First-principles data

* [ZnI(H2O)5]+ in water, octahedral, S = 0: ωB97M-V/SMD//B3LYP-D4 with no outer waters WBI(Zn–I) 0.28, lowest Zn–H2O bond order (Wiberg) 0.09, maximum Zn–OH₂ Wiberg bond index 0.10